Computed values

| compound | symmetry | theory | result | experiment |
|---|---|---|---|---|
| monoclinic Zn3BeSi2O8 | C2 | DFT-r2SCAN | crystallographic density Dx 4.42 g/cm³; decomposition energy ΔEd (compound minus competing phases) 71 meV/atom; cohesion energy 5.26 eV per atom | - |
| rhombohedral Ba4Au3Sn20 | R3m | DFT-r2SCAN | crystallographic density Dx 6.71 g/cm³; decomposition energy ΔEd (compound minus competing phases) 35 meV/atom; cohesion energy 3.45 eV per atom; Fermi-level density of states 0.32 per eV per atom | - |
| tetragonal ScNb2C2N | I4/mmm | DFT-r2SCAN | crystallographic density Dx 6.60 g/cm³; decomposition energy ΔEd (compound minus competing phases) 31 meV/atom; cohesion energy 7.28 eV per atom; Fermi-level density of states 0.26 per eV per atom | - |
| Ni2O3 | C2/m | r²SCAN+U | crystallographic density Dx 5.43 g/cm³; decomposition energy ΔEd (compound minus competing phases) 98 meV/atom | Ni2O3 (phase not stated): density = 4.83 g/cm³ |